DFT results

When B4PAs2Sb (space group Pmm2) is calculated with HSE06 (remark: doubtful: it includes the strain energy of another functional's geometry), the formation energy is -0.05 eV/atom. We ran r2SCAN on CdWN2 (space group P63mc) (on the lattice of ZnWN2) and found that its average distance from each atom to its closest neighbor is 1.995 Å and its average Cd-site bond length (first coordination sphere) is 1.936 Å. When Mg₃Au₂In (space group P4/mmm, no. 123) is calculated with r2SCAN, the lattice constant a is 3.321 Å, the lattice constant c is 10.41 Å, the calculated density is 8.409 g cm⁻³ and the average distance from each atom to its closest neighbor is 2.867 Å. When Cu₂GaAl (space group C2/m, no. 12) is calculated with r2SCAN+SOC, the formation energy is -0.06 eV/atom. We ran HSEsol+SOC on KAgO2 (space group C2/c) and found that its calculated VBM–CBM gap is 3.01 eV. When BiSb₃Te₄S₂ (space group Pm, no. 6) is calculated with rVV10, the K_0 is 34 GPa. When RbLiI2O6 (space group Pm) is calculated with r2SCAN+rVV10, the electron band mass is 0.57 m_e. We ran PBEsol on Cd₃Mg₂SeTe₄ (space group I-4m2, no. 119) and found that its volume per atom is 32.3 Å³ per atom. When K₂Li₃I₅ (space group C2/m, no. 12) is calculated with r2SCAN+D3(BJ), the electron band mass is 0.32 m_e. We ran r2SCAN on TaWMoP3 (space group R3) and found that its (ρλ)_c is 8.414 10⁻¹⁶ Ω m². When InGa₃P₂Sb₂ (space group Pm, no. 6) (uniaxial strain ε = -4.5% along [100]) is calculated with HSE06, the E(ε) − E(0) is 21.26 meV per atom and the applied uniaxial stress (σ > 0 for tension) is -5.886 GPa. We ran PBEsol on Na3InP2 (space group Ibam) (-2% biaxial strain in the (001) plane) and found that its E(ε) − E(0) is 2.341 meV per atom and its avg. in-plane stress (+ = tension) is -0.759 GPa.